Calculated properties

Within r2SCAN, a (101̄0)-oriented Mg₃RuRh₂Sn₃ surface (P6̄2m) (19.5 Å film) is found to have a DOS within ~0.2 eV of EF of 0.478 states/eV per atom.

AuIn₂Sn₂Sb (R3̄m) was studied in HSEsol, where its calculated band gap equals 0.0 eV.

A neutral Co-on-Rh antisite (next to 6 La and 1 Pt) in La6Rh2CoPt (R3) (30-atom cell, from the pure elements) was studied in r2SCAN, where its E_f equals 1.9 eV.

Within HSE06, a neutral missing O atom (site 1 of 3) in ordered Ba₀.₅Sr₀.₅Ga₂O₄ (Imm2) (28-atom cell) is found to have a calculated widest gap in the density of states around EF of 4.094 eV and a calculated gap between the highest occupied and lowest unoccupied levels of 4.094 eV.